First-principles data

1. tetragonal AgCNH2S2 in I-42d, No. 122: r²SCAN elastic constant (C11) 59.2 GPa, elastic constant (C12) 27.0 GPa, elastic constant (C13) 27.9 GPa, elastic constant (C33) 35.7 GPa, elastic constant (C44) 17.9 GPa, elastic constant (C66) 23.5 GPa
2. monoclinic CrTi2S6 in C2/m, No. 12, evaluated at temperature T = 300 K: r2SCAN+rVV10 (remark: metallic, and in good metals electrons carry most of the heat; the lattice part leaves out scattering by electrons, so may be too high) lattice thermal conductivity 10 W/(m K), isotopically pure lattice thermal conductivity 10 W/(m K), lattice thermal conductivity in 100 nm grains 6.1 W/(m K), lattice thermal diffusivity 5.2 mm²/s, isochoric heat capacity 1.92 MJ/(m³ K), heat capacity weighted anharmonic linewidth percent of frequency 1.7
3. orthorhombic PtF4 in Fdd2, No. 43, evaluated at temperature T = 600 K: r²SCAN frequency below which heat is carried in 100 nm grains (50%) 43 cm-1, frequency below which heat is carried in 100 nm grains (90%) 132 cm-1
4. Ca2ScGaS5 in Cmc21: HSE electronic permittivity 5.48, refractive index 2.34, birefringence 0.067, reflectance below the gap 0.161, electronic polarisability 27.1 Å³ per formula unit
5. trigonal CuScS2 in P3m1, No. 156, positive charge carriers (holes): r2SCAN with spin–orbit coupling (remark: The undoped crystal's own electrons and holes change the coefficient by 10 μV/K or more up to 10¹⁸ per cm³ at 900 K, and the second set's often at heavier doping and lower temperature too. Those values hang on the gap, and on giving electrons and holes the same relaxation time. r2SCAN usually makes a gap too narrow. HSE06 gives these bands a gap of 1.89 eV) highest power factor over relaxation time (300 K) 12 ×10¹⁰ W/(m K² s), highest power factor over relaxation time (600 K) 37 ×10¹⁰ W/(m K² s), highest power factor over relaxation time (900 K) 64 ×10¹⁰ W/(m K² s)
6. monoclinic BaFeF5 in P21/c, No. 14: r2SCAN+U and HSE06 highest polar longitudinal frequency 591 cm-1
7. tetragonal Na2NpGeO6 in P42/m, No. 84: r²SCAN (remark: has imaginary modes; without LO-TO splitting) top optical phonon 859 cm⁻¹
8. Sn3TeSeS in P21/m, electrons: HSE06 with spin–orbit coupling highest power factor over relaxation time (with a coefficient of at least 100 microvolt per K, 300 K) 3.4 ×10¹⁰ W/(m K² s), highest power factor over relaxation time (with a coefficient of at least 100 microvolt per K, 600 K) 9.3 ×10¹⁰ W/(m K² s), highest power factor over relaxation time (with a coefficient of at least 100 microvolt per K, 900 K) 24 ×10¹⁰ W/(m K² s)
9. rhombohedral ZnNiO2 in R-3m, No. 166: r2SCAN+U percent change of axes for 1 percent of volume (a) 0.33, percent change of axes for 1 percent of volume (c) 0.34
10. monoclinic Ca2AlMoO6 in P21/c, No. 14: r2SCAN+U calculated band gap 1.09 eV
11. tetragonal NbO(AsO4) in P4/n, No. 85: r²SCAN energy of formation -2.11 eV per atom
12. triclinic CuC2S2O6F6 in P-1, No. 2: r2SCAN+rVV10 highest phonon frequency 1334 cm-1, highest longitudinal phonon frequency at gamma 1333 cm-1, mean phonon frequency 518 cm-1, Debye temperature of the mean phonon frequency 993 K, widest phonon gap 222 cm-1, zero point energy 96.3 meV/atom